Computed values

Calculations on Ag migration along a Σ3 [1-10](112) symmetric tilt boundary of bcc-Mo with RPBE (remark: the same calculation in r2SCAN missed its lab check) yield an energy difference between substitutional Ag and the most stable state of Ag there of 0.00 eV and an energy difference between the substitutional Ag–vacancy pair on Mo sites and the most stable state of Ag there of 2.06 eV.